Compound	System	Theory	Remark	Relative energy (on-surface silicon taken as zero) [eV]
Si absorbed interstitially just under the Al-terminated Al₃Ti(110) surface	1.4 Si atoms/nm², most stable site 2.15 to 5 Å deep	BEEF-vdW on rescaled rev-vdW-DF2 geometries	the same calculation in rev-vdW-DF2 missed its lab check on pure metals; metastable, as a structure with a displaced host atom lies over 1 eV lower; reference state: metastable, as a structure with a displaced host atom lies lower	1.44